Calculated properties

| Crystal | Symmetry | Functional | Density of states at the Fermi level [states/eV per atom] | Spin polarisation near the Fermi level [%] | Largest spin moment on one atom [μB] |
|---|---|---|---|---|---|
| Ni2Co3Fe5 | Cmmm | PBE | 1.062 | -72.44 | 2.771 |